Formula & Symmetry & Case & Method & Surface energy γ [J m⁻²] \\
\hline
CuScS2 & P3m1 & (10-13) surface & r²SCAN & 0.60 \\
RuB$_{4}$ & Pmmn & (110) slab & r²SCAN & 1.90 \\
Fe$_{3}$Al$_{8}$ & C2/c & (10$\bar{1}$) slab & r²SCAN & 1.56 \\
InSnBr$_{3}$ & R3c & (01$\bar{1}$5) slab & r²SCAN+rVV10 & 0.16 \\